Computed values

Q: What does r²SCAN give for a slab cut parallel to the (001) plane of Au5Ag6Ga (~12 Å thick ({110} of the parent tetragonal lattice))?
A: The work function φ is 4.59 eV.